Calculated properties

At the DFT-r2SCAN level, Ho₃Cu₆Sn₅ [Immm, orthorhombic] shows a formation enthalpy of -0.4 eV/atom.
At the DFT-r2SCAN level, ordered Zr₀.₁₂₅Ti₀.₈₇₅N [Fm3̄m, cubic] shows a formation enthalpy of -1.9 eV/atom.
At the DFT-HSE06 level, V₂Si₂O₇ [Fd3̄m, cubic] shows a formation enthalpy of -2.8 eV/atom.
At the DFT-r2SCAN level, HgAuTeF [P2₁/m, monoclinic] shows a formation enthalpy of -0.6 eV/atom.
At the DFT-r2SCAN level, SrZn₄Ge₂ [Cmmm, orthorhombic] shows a formation enthalpy of -0.3 eV/atom.
According to DFT-r2SCAN, ScGa(BO₃)₂ [R3̄, rhombohedral] has a formation enthalpy of -2.8 eV/atom.
According to DFT-r2SCAN, LuMgCrS₄ [Imma, orthorhombic] has a formation enthalpy of -1.6 eV/atom.
At the DFT-r2SCAN level, tetragonal iron(II) sulfide (non-spin-polarized) shows a formation enthalpy of -0.3 eV/atom. In experiments on FeS (pyrrhotite), the formation enthalpy is -23.9 kcal/mol (298 K, iron-rich).
At the r2SCAN+rVV10 level, NbSbAs₂O₈ [Pc, monoclinic] (non-spin-polarized) shows a formation enthalpy of -1.8 eV/atom.
According to DFT-r2SCAN, SrV₃O₇ [Pmmn, orthorhombic] has a formation enthalpy of -2.8 eV/atom.
At the DFT-r2SCAN level, Fe3GaSi2 [P6/mmm] shows a formation enthalpy of -0.2 eV/atom.
At the DFT-PBEsol level, ZrSnO₄ [Cmmm, orthorhombic] shows a formation enthalpy of -2.6 eV/atom.
According to r2SCAN+U, Mg30NbVO32 [P4/mmm] has a formation enthalpy of -2.9 eV/atom.
At the r2SCAN+rVV10 level, FeAsSe [P2₁/c, monoclinic] shows a formation enthalpy of -0.2 eV/atom.
According to DFT-r2SCAN, Ti₃InO [Pm3̄m, cubic] has a formation enthalpy of -1.2 eV/atom.
According to r2SCAN+rVV10, CuPO₄ [C2/c, monoclinic] has a formation enthalpy of -1.6 eV/atom.
According to DFT-r2SCAN, Sc₅Se₆ [C2/m, monoclinic] has a formation enthalpy of -1.9 eV/atom.
At the DFT-r2SCAN level, Hg₄In₂O₇ [P6₃/mmc, hexagonal] shows a formation enthalpy of -0.8 eV/atom.
At the r2SCAN+rVV10 level, Ge3SiTe4 [R3m] shows a formation enthalpy of 0.0 eV/atom.
At the DFT-PBEsol level, Sr₄As₂O [I4/mmm, tetragonal] shows a formation enthalpy of -1.6 eV/atom.
According to r2SCAN+rVV10, BaGa₂SiSe₆ [P1, triclinic] has a formation enthalpy of -1.1 eV/atom.
According to DFT-r2SCAN, Hf₂Ti₂N₃ [C2/m, monoclinic] has a formation enthalpy of -1.7 eV/atom.
At the r2SCAN+rVV10 level, LiAlSnSe₄ [I4̄, tetragonal] shows a formation enthalpy of -0.9 eV/atom.
According to DFT-r2SCAN, KMgP [P4/nmm, tetragonal] has a formation enthalpy of -0.8 eV/atom.